Q: What does r2SCAN+rVV10 on r2SCAN geometries give for the recoil ejection of Hf from the surface of fluorinated m-HfO₂(001) (7.6 bridging F nm⁻²) (kick 50° from the outward normal at a random open azimuth to the Hf atom, which has 4 Hf-O and 2 Hf-F bonds to the surface and lies 1.13 Å below the highest atom, 1.06 nm² cell at 0 K) (remark: not checked against measurements)?
A: The frozen-atom removal energy (to take neutral Hf far away with every atom frozen) is 25.73 eV.